Simulation summary

At the HSE06 level, the Re_Al defect in AlN (charge -1, spin 5/2, about C3v symmetry, nucleus: Re with 4 N at 2.09 to 2.15 Å, part of the defect and with the most spin) (remark: transition-metal guests' couplings missed their lab check; the orbital term is left out, and may be large) shows an anisotropic ¹⁸⁷Re hyperfine constant b (A∥ = a + 2b) of -0.09 MHz.